DFT results

Task: estimate the r²SCAN+rVV10 result for Cs2CaH2F2 (I4/mmm).
Answer: net spin moment 0.0 μ_B/atom

Q: What does r²SCAN+rVV10 give for Ag₂ICl (R-3m)?
A: The net spin moment is 0.0 μ_B/atom.

Task: estimate the r²SCAN+rVV10 result for CuGaSnSe₄ (I-4).
Answer: net spin moment 0.0 μ_B/atom

Q: What does DFT (r2SCAN) give for inverse perovskite Sc₃InN?
A: The net spin moment is 0.0 μ_B/atom.

Task: estimate the r²SCAN+U result for PbMnSbO₆ (P312) (remark: the magnetic order is undecided).
Answer: net spin moment 0.3 μ_B/atom

Task: estimate the r²SCAN+rVV10 result for TlCd2Cl7 (R-3m).
Answer: net spin moment 0.0 μ_B/atom

Q: What does DFT (r2SCAN) give for Lu₂Pd (I4/mmm)?
A: The net spin moment is 0.0 μ_B/atom.

Q: What does DFT (r2SCAN) give for YZrF₇ (P4₂nm)?
A: The net spin moment is 0.0 μ_B/atom.

Q: What does DFT (r2SCAN) give for Rb₂Sn₂O₃ (C2/m)?
A: The net spin moment is 0.0 μ_B/atom.

Q: What does DFT (r2SCAN) give for RbBaPt₄ (F-43m)?
A: The net spin moment is 0.0 μ_B/atom.

Q: What does DFT (r2SCAN) give for LaIr2 (Fd-3m)?
A: The net spin moment is 0.0 μ_B/atom.

Q: What does DFT (r2SCAN) give for Al2RhV3O12 (C2/m)?
A: The net spin moment is 0.0 μ_B/atom.

Task: estimate the r²SCAN+rVV10 result for antifluorite Li₂Se.
Answer: net spin moment 0.0 μ_B/atom

Task: estimate the DFT (r2SCAN) result for Ca₂GdNbO₆ (P2₁).
Answer: net spin moment 0.0 μ_B/atom

Q: What does DFT (r2SCAN) give for CaLa3H11 (R3m)?
A: The net spin moment is 0.0 μ_B/atom.

Q: What does DFT (r2SCAN) give for EuIr₂As₂ (P4/nmm)?
A: The net spin moment is 0.0 μ_B/atom.